DFT results

Calculations on the (100) surface of VPdAu [I4mm] (11.0 Å film) with r2SCAN+D3(BJ) (remark: doubtful: it includes the strain energy of another functional's geometry) yield a surface energy of 2.2 J/m².
Calculations on the (100) surface of Pb2SeTe [Pmn21] (9.1 Å film) with WC (remark: doubtful: it includes the strain energy of another functional's geometry) yield a surface energy of 0.3 J/m².
Calculations on Bi2Pd(110) [Fm-3m, #225] (thickness t = 11.9 Å) with PET-MAD-S 1.6 (machine-learned potential) yield a surface energy of 0.4 J/m².
With PET-OMat-S (machine-learned potential), we obtain for Pd3AuBi2Sb6(0001) [R-3, #148] (thickness t = 7.4 Å) a surface energy of 0.6 J/m².
Calculations on V5MoMn4(101) [P4/mmm, #123] (thickness t = 11.3 Å) with PBEsol yield a surface energy of 3.6 J/m².
Calculations on KCaSbI6(11-20) [P312, #149] (thickness t = 3.9 Å) with HSE06 yield a surface energy of 0.1 J/m².
With HSE06, we obtain for NbPd2(010) [Immm, #71] (thickness t = 9.8 Å) (remark: doubtful: it includes the strain energy of another functional's geometry) a surface energy of 2.4 J/m².
Calculations on the (11-20) surface of wurtzite MgS [P63mc] (10.1 Å film) with r2SCAN+D4 (remark: doubtful: it includes the strain energy of another functional's geometry) yield a surface energy of 0.7 J/m².
With HSE06, we obtain for Ba2CuP2O8(001) [C2/m, #12] (thickness t = 13.2 Å) (remark: not the ground state) a surface energy of 0.3 J/m².
With PBEsol, we obtain for LaZrTe3(100) [C2/m, #12] (thickness t = 12.6 Å) a surface energy of 0.4 J/m².
With optB88-vdW, we obtain for the (001) surface of GaAl2PAs2 [Immm] (5.7 Å film) (remark: doubtful: it includes the strain energy of another functional's geometry) a surface energy of 0.9 J/m².
With r2SCAN, we obtain for RaCa2Sb2(11-20) [P-3m1, #164] (thickness t = 10.3 Å) a surface energy of 0.6 J/m².
With r2SCAN, we obtain for Hf5AlPb2(101) [I4/mcm, #140] (thickness t = 9.8 Å) a surface energy of 1.6 J/m².
Calculations on Cr8N(100) [P42/mnm, #136] (thickness t = 8.2 Å) with PBEsol yield a surface energy of 3.3 J/m².
Calculations on Sc2Pt2Ga3Al(010) [Cm, #8] (thickness t = 6.3 Å) with HSE06 (remark: doubtful: it includes the strain energy of another functional's geometry) yield a surface energy of 1.7 J/m².
Calculations on the (110) surface of Hf4CuZn [P4/mmm] (4.5 Å film) with PBEsol yield a surface energy of 2.0 J/m².
With EAM (force field), we obtain for Ta4FePt(101) [P4/mcc, #124] (thickness t = 7.9 Å) a surface energy of 2.2 J/m².
With GAM, we obtain for Cs2SnBr4I2(100) [I4/mmm, #139] (thickness t = 11.9 Å) (remark: doubtful: it includes the strain energy of another functional's geometry) a surface energy of 0.1 J/m².
Calculations on La2ScTe2S2(100) [I4/mmm, #139] (thickness t = 11.9 Å) with HSE06 (remark: doubtful: it includes the strain energy of another functional's geometry) yield a surface energy of 0.4 J/m².
With MACE-MPA-0 (machine-learned potential), we obtain for hcp barium metal(10-10) [P63/mmc, #194] (thickness t = 11.3 Å) a surface energy of 0.3 J/m².
With MS-PBEl, we obtain for the (11-20) surface of LaPdSi [P63/mmc] (8.4 Å film) (remark: doubtful: it includes the strain energy of another functional's geometry) a surface energy of 1.3 J/m².
Calculations on the (10-10) surface plane of Cs2PtF6 (caesium hexafluoroplatinate(IV)) [P-3m1, #164] (thickness t = 10.7 Å) with LDA yield a surface energy of 0.3 J/m².
With r2SCAN, we obtain for Fe6PdNi5(010) [Cmmm, #65] (thickness t = 5.3 Å) a surface energy of 2.6 J/m².
With HSE06, we obtain for SrAu6Si(10-10) [R-3m, #166] (thickness t = 5.8 Å) (remark: doubtful: it includes the strain energy of another functional's geometry) a surface energy of 0.7 J/m².
Calculations on the (110) surface of NbNi [P4/mmm] (13.4 Å film) with WC (remark: doubtful: it includes the strain energy of another functional's geometry) yield a surface energy of 2.5 J/m².
Calculations on the (100) surface of TiCo [Pnma] (5.2 Å film) with MEAM (force field) yield a surface energy of 2.6 J/m².
Calculations on Y4CoAg(110) [C2/c, #15] (thickness t = 13.5 Å) with LDA (remark: doubtful: it includes the strain energy of another functional's geometry) yield a surface energy of 1.0 J/m².
Calculations on Ti2GaN(11-20) [R3m, #160] (thickness t = 7.4 Å) with PET-OMat-S (machine-learned potential) yield a surface energy of 2.1 J/m².
Calculations on CaLa2Zn(010) [Immm, #71] (thickness t = 10.8 Å) with vdW-DF-cx (remark: doubtful: it includes the strain energy of another functional's geometry) yield a surface energy of 1.0 J/m².
With rev-vdW-DF2, we obtain for Sc2S2Se(100) [Immm, #71] (thickness t = 3.7 Å) (remark: doubtful: it includes the strain energy of another functional's geometry) a surface energy of 0.8 J/m².
Calculations on Sc2Au2Zn3(100) [C2/m, #12] (thickness t = 13.2 Å) with r2SCAN+rVV10 yield a surface energy of 1.6 J/m².
Calculations on wolframite-type gallium orthotantalate(001) [P2/c, #13] (thickness t = 12.4 Å) with SCAN+rVV10 (remark: doubtful: it includes the strain energy of another functional's geometry) yield a surface energy of 1.8 J/m².